Relaxed structures from a DFT study of the etch step (*Ge)2(*GeF)SiF + F(g) → (*Ge)(*GeF)SiF2 + *Ge• (F• breaking the Si-Ge back bond, from the Si side; Ge in place of three of the site's Si neighbours) on Si(100)-(2×1), with one F on each dimer atom

They can include metastable forms and reference structures, such as a clean host or a free molecule. Learned potentials proposed many of the starting structures, and made any amorphous part.

A slab (F9Ge3H16Si53, net moment 1 μB), relaxed in r2SCAN+rVV10 with the first 32 atoms held:
81
Lattice="10.8715 0 0 0 10.8715 0 0 0 25" pbc="T T F"
H 0.806 0.806 6.004
H 6.24 0.804 6
H 1.912 1.912 6.004
H 7.35 1.914 6
H 3.523 3.523 6.004
H 8.958 3.522 6
H 4.63 4.63 6.004
H 10.068 4.632 6
H 0.804 6.24 6
H 6.241 6.241 6.004
H 7.348 7.348 6.004
H 1.914 7.35 6
H 3.522 8.958 6
H 8.959 8.959 6.004
H 4.632 10.068 6
H 10.066 10.066 6.004
Si 0 0 6.927
Si 5.436 0 6.927
Si 2.718 2.718 6.927
Si 8.154 2.718 6.927
Si 0 5.436 6.927
Si 5.436 5.436 6.927
Si 2.718 8.154 6.927
Si 8.154 8.154 6.927
Si 4.077 1.359 8.286
Si 9.513 1.359 8.286
Si 1.359 4.077 8.286
Si 6.795 4.077 8.286
Si 4.077 6.795 8.286
Si 9.513 6.795 8.286
Si 1.359 9.513 8.286
Si 6.795 9.513 8.286
Si 8.13 0.021 9.645
Si 5.451 2.695 9.641
Si 10.858 2.738 9.646
Si 8.186 5.412 9.645
Si 2.7 5.451 9.647
Si 0.015 8.132 9.638
Si 5.417 8.17 9.639
Si 2.73 10.867 9.642
Si 4.07 4.06 10.937
Si 6.799 6.791 10.921
Si 9.506 9.506 10.926
Si 1.362 1.375 10.951
Si 4.076 9.522 11.048
Si 6.785 1.359 11.072
Si 9.536 4.081 11.082
Si 1.355 6.796 11.063
Si 5.442 5.416 12.236
Si 10.863 10.868 12.247
Si 2.728 2.719 12.301
Si 8.144 8.15 12.259
Si 8.158 2.72 12.45
Si 2.69 8.187 12.428
Si 0.013 5.459 12.489
Si 5.428 10.855 12.463
Si 9.536 1.274 13.701
Si 4.001 1.365 13.742
Si 6.781 4.171 13.704
Ge 4.154 6.786 13.681
Si 9.456 6.866 13.734
Si 6.838 9.442 13.733
Si 1.288 9.573 13.723
Ge 1.425 4.037 13.843
Si 10.361 8.667 14.935
Si 8.638 10.362 14.936
Si 2.187 0.481 14.965
Si 0.429 2.149 14.959
Ge 5.056 3.136 14.981
Si 7.67 5.95 14.952
Si 5.954 7.647 14.978
Si 3.061 4.387 15.594
F 3.152 5.784 16.348
F 10.798 2.502 16.434
F 8.069 5.526 16.442
F 10.758 8.271 16.434
F 8.261 10.759 16.436
F 2.581 0.058 16.454
F 5.749 2.493 16.453
F 5.563 8.049 16.472
F 2.533 3.396 16.734
